Computed values

1. Mo2 Nb2 Ta1 W6 (space group Cm, No. 8): MACE-MPA-0 (machine-learned potential) atomic volume 16.5 Å³ per atom
2. S1 Sb1 Se1 Sn1 Y4 (space group P2/m, No. 10): DFT-r2SCAN atomic volume 26.4 Å³ per atom